formula, case, method, remark, isotropic ⁹¹Zr HFCC [MHz]
baddeleyite (ZrO2), "Mo dopant on a Zr site, charge +1, spin 1/2, about C1 symmetry, nucleus: Zr with 7 O at 2.05 to 2.27 Å, 3.43 Å from the atom with the most spin", DD-PBE0 on HSE06 geometries, hardly checked against measurements for such a metal; the isotropic part is numerically unsure by about 3 MHz; the isotropic part lacks core polarization, -15.9